Calculated properties

## metal-insulator-metal stack (amorphous Al2O3, TaN(001) electrodes, O excess of 4.8 atoms/nm²), Ta atom (bonded to 1 O at 2.02 Å and 5 N at 2.14 to 2.34 Å; bonded to the added O; 4.3 Å into the electrode from the electrode's outer plane) at interstitial O (3.3 Å into the electrode from the electrode's outer plane) in a stack
r²SCAN ΔSCF results
remark: atoms' shifts narrowly missed their lab check; one small model of the interface; the stack has a lower, rebuilt form; includes a wider rearrangement of the stack
Fermi-referenced Ta 4f binding energy of the solid minus the vacuum-referenced value for TaF5 gas: -11.80 eV
Ta 4f BE shift vs. the mean BE inside the defect-free electrode: -0.06 eV

## metal-insulator-metal stack (amorphous SiO2, TaN(001) electrodes, O excess of 4.0 atoms/nm²), Ta atom (bonded to 6 N at 2.15 to 2.23 Å and 1 Ta at 2.73 Å; 2.3 Å into the electrode from the electrode's outer plane) in a stack
PBEsol ΔSCF on r²SCAN geometries results
remark: atoms' shifts narrowly missed their lab check; one small model of the interface
Fermi-referenced Ta 4f binding energy of the solid minus the vacuum-referenced value for TaF5 gas: -11.56 eV
ΔBE (Ta 4f, vs. electrode-interior mean): -0.21 eV
initial-state shift ΔEB of the Ta 4f level relative to its mean in the interior of the electrode: -0.24 eV
core-hole screening contribution to the Ta 4f binding energy shift from the average line position inside the electrode: 0.03 eV